{"formula": "CrMgO4(112) surface", "sg": "Cmcm, #63", "case": "top layer O, then O, from the bulk band edges", "xc": "HSE", "conduction band minimum below the vacuum level [eV]": 5.35}
{"formula": "AsO5P(010) surface", "sg": "P2_12_12_1, #19", "case": "top layer O, then O and As, from the bulk band edges", "xc": "r²SCAN", "conduction band minimum below the vacuum level [eV]": 6.83}